Calculated properties

| compound | space group | case | theory | formation energy with Fermi level in mid gap [eV] |
|---|---|---|---|---|
| AgCuHgS4Si | I-4 | europium replacing mercury, in the growth that favours it most | r2SCAN with HSE06 band edges | 0.58 |
| Ge2SeS | Pmc21 | Ga on Ge's site, site 2b at 0.5 0.36 0.25, in the growth that favours it most | r2SCAN+rVV10 with HSE06 band edges | 0.89 |